Calculated properties

formula & system & theory & remark & result \\
\hline
CO$_2$ on the bare GaN(10$\bar{1}$0) surface & molecular adsorption, coverage 1.01 nm⁻² & r²SCAN+rVV10 & - & Bader charge on the adsorbate (net, positive for electron loss) -0.41 e; change in vacuum level on adsorption 0.61 eV \\
CH$_2$OH on Ir(111) with 7.8 preadsorbed Cl atoms per nm² & 1.03 nm² surface supercell & rev-vdW-DF2 & the layer rearranges into a higher form than its reference, and a lower one may exist; the search may have missed a lower arrangement of the layer & Bader charge on the adsorbate (net) -0.02 e; ΔΦ$_{ads}$ -0.24 eV; highest unscaled harmonic adsorbate frequency ω$_{max}$ 3066 cm⁻¹ \\
O adatom on Rh(211) precovered with 3.7 CHC per nm² & 1.07 nm² surface supercell & rev-vdW-DF2 & - & Bader charge on the adsorbate (net) -0.76 e; ΔΦ$_{ads}$ 0.10 eV; highest unscaled harmonic adsorbate frequency ω$_{max}$ 457 cm⁻¹ \\
RuCp2 adsorbed on amorphous Ta2O5 with 4.7 OH per nm² & molecular adsorption, coverage 0.79 nm⁻² & r²SCAN+rVV10 & one small patch, and a learned potential made the glass; the surface is metastable, as it has a lower form & Bader charge on the adsorbate (net, positive for electron loss) 0.07 e; change in vacuum level on adsorption -0.21 eV \\
SiH(NMe2)3 adsorbed on bare In0.5Ga0.5As(110) & coverage 0.69 per nm², intact & r²SCAN+rVV10 & the alloy is an ordered stand-in & Bader charge on the adsorbate (net, positive for electron loss) 0.04 e; change in vacuum level on adsorption -0.93 eV \\
WCl$_6$ on the Si-terminated (112) surface of tetragonal WSi$_2$ bearing 3.2 N(CH$_3$)$_2$ species per nm² & 1.24 nm² surface supercell & rev-vdW-DF2 & it may split as it lands & Bader charge on the adsorbate (net) -1.34 e; ΔΦ$_{ads}$ 1.26 eV; highest unscaled harmonic adsorbate frequency ω$_{max}$ 366 cm⁻¹ \\
SiHI2 adsorbed on Ni-terminated δ-Ni2Si(100) (axes b < a < c) precovered with 13.4 Si per nm² & 1.05 nm² cell & rev-vdW-DF2 & the surface itself rearranges & Bader charge on the adsorbate (net) -0.14 e; ΔΦ$_{ads}$ -0.05 eV; highest unscaled harmonic adsorbate frequency ω$_{max}$ 2135 cm⁻¹ \\
N$_2$O on Cp-precovered Ru(0001) (1.9 Cp/nm²) & 1.59 nm² surface supercell & rev-vdW-DF2 & - & Bader charge on the adsorbate (net) -1.28 e; ΔΦ$_{ads}$ 0.20 eV; highest unscaled harmonic adsorbate frequency ω$_{max}$ 864 cm⁻¹ \\
atomic Ru adsorbed on Ru/Si-terminated CsCl-type RuSi(110) precovered with 14.4 Ru per nm² & 0.97 nm² cell & rev-vdW-DF2 & the surface itself rearranges; the program warned about an electronic state & Bader charge on the adsorbate (net) -0.04 e; ΔΦ$_{ads}$ 0.09 eV; highest unscaled harmonic adsorbate frequency ω$_{max}$ 187 cm⁻¹ \\
(CH$_3$)$_3$CN-precovered Mo(110) (2.9 (CH$_3$)$_3$CN per nm²) with adsorbed CHOH & 1.75 nm² surface supercell & rev-vdW-DF2 & - & Bader charge on the adsorbate (net) -0.80 e; ΔΦ$_{ads}$ -0.02 eV; highest unscaled harmonic adsorbate frequency ω$_{max}$ 3518 cm⁻¹ \\
SiH2I adsorbed on Si-terminated TaSi2(10-12) precovered with 17.7 Ta per nm² & 1.53 nm² cell & rev-vdW-DF2 & a bond is so stretched that an adsorbate may be little more than its pieces; an adsorbed state may be short-lived; the layer has a lower arrangement that the search missed & Bader charge on the adsorbate (net) -1.24 e; ΔΦ$_{ads}$ 0.39 eV; highest unscaled harmonic adsorbate frequency ω$_{max}$ 1287 cm⁻¹ \\
TaH2Cp2 adsorbed on N-terminated ε-TaN(10-11) & - & rev-vdW-DF2 & an adsorbate's ring lies on the surface, and has nearly left its metal & Bader charge on the adsorbate (net) -0.72 e; work function change upon adsorption at one adsorbate per 1.96 nm² -0.63 eV; highest unscaled harmonic adsorbate frequency ω$_{max}$ 3163 cm⁻¹ \\
Al(CH3)Cp adsorbed on Al-terminated NiAl(100) & - & rev-vdW-DF2 & an adsorbate's ring lies on the surface, and has nearly left its metal & Bader charge on the adsorbate (net) -2.27 e; work function change upon adsorption at one adsorbate per 1.0 nm² 0.24 eV; highest unscaled harmonic adsorbate frequency ω$_{max}$ 3006 cm⁻¹ \\
SiH$_2$I$_2$ on the Si-terminated (111) facet of TiSi$_2$ (C54 structure) after preadsorption of 1.7 C$_6$H$_6$ per nm² & 1.82 nm² surface supercell & rev-vdW-DF2 & an adsorbate has partly split; an adsorbed state may be short-lived; it may split as it lands & Bader charge on the adsorbate (net) -0.66 e; ΔΦ$_{ads}$ 0.23 eV; highest unscaled harmonic adsorbate frequency ω$_{max}$ 2148 cm⁻¹ \\
Ru–cyclo[C(CH$_2$CH$_2$)CHCHCHCH] fragment on RuAl(110) with a mixed Al/Ru termination & - & rev-vdW-DF2 & - & Bader charge on the adsorbate (net) -0.65 e; work function change upon adsorption at one adsorbate per 1.01 nm² -1.01 eV; highest unscaled harmonic adsorbate frequency ω$_{max}$ 3157 cm⁻¹ \\
NbF5 adsorbed on Si-terminated NbSi2(10-12) precovered with 7.8 Cl per nm² & 1.53 nm² cell & rev-vdW-DF2 & the surface itself rearranges; the layer rearranges into a lower form than its reference; the layer has a lower arrangement that the search missed & Bader charge on the adsorbate (net) -0.12 e; ΔΦ$_{ads}$ 0.32 eV; highest unscaled harmonic adsorbate frequency ω$_{max}$ 698 cm⁻¹ \\
trisilylamine adsorbed on α-cristobalite SiO2(101) with 4.9 Si-CH3 per nm² & coverage 0.61 per nm², intact & r²SCAN+rVV10 & - & Bader charge on the adsorbate (net, positive for electron loss) 0.01 e; change in vacuum level on adsorption 0.05 eV \\
InMe3 adsorbed on bare Si(111), with adatoms and rest atoms (2×2) & coverage 0.65 per nm², intact & r²SCAN+rVV10 & at best metastable, as a reacted form is lower in r2SCAN+rVV10 & Bader charge on the adsorbate (net, positive for electron loss) -0.25 e; change in vacuum level on adsorption 0.49 eV \\
cyclo-C(CH$_3$)N(CH$_3$)SiHN(CH$_3$) adsorbed on Ni(111) & - & rev-vdW-DF2 & some starts fell apart, so it may be short-lived & Bader charge on the adsorbate (net) 0.23 e; work function change upon adsorption at one adsorbate per 0.85 nm² -1.68 eV; highest unscaled harmonic adsorbate frequency ω$_{max}$ 3027 cm⁻¹ \\
hexafluorobutadiene adsorbed on chlorinated monoclinic HfO2(-111), with 2.3 terminal Cl and 6.9 bridging Cl per nm² & molecular adsorption, coverage 0.76 nm⁻² & r²SCAN+rVV10 & - & Bader charge on the adsorbate (net, positive for electron loss) -0.02 e; change in vacuum level on adsorption -0.13 eV \\
N(CH$_3$)$_2$-precovered (3.6 nm⁻²), Al-terminated Al$_3$Ta(110) with adsorbed Al(CH$_3$)$_2$ & 1.4 nm² surface supercell & rev-vdW-DF2 & the layer rearranges into a higher form than its reference, and a lower one may exist & Bader charge on the adsorbate (net) 0.16 e; ΔΦ$_{ads}$ 0.25 eV; highest unscaled harmonic adsorbate frequency ω$_{max}$ 3023 cm⁻¹ \\
EtOH adsorbed on fluorinated wurtzite ZnO(0001), with 5.6 bridging F per nm² & molecular adsorption, coverage 0.92 nm⁻² & r²SCAN+rVV10 & the slab has an unscreened polarization field; a bond of the surface opens & Bader charge on the adsorbate (net, positive for electron loss) 0.06 e; change in vacuum level on adsorption -0.28 eV \\
InMe3 adsorbed on bare 4H-SiC(11-20) & molecular adsorption, coverage 0.93 nm⁻² & r²SCAN+rVV10 & partly dissociated, with a bond stretched by over 18%; at best metastable, as a reacted form is lower in r2SCAN+rVV10 & Bader charge on the adsorbate (net, positive for electron loss) -0.37 e; change in vacuum level on adsorption -1.61 eV \\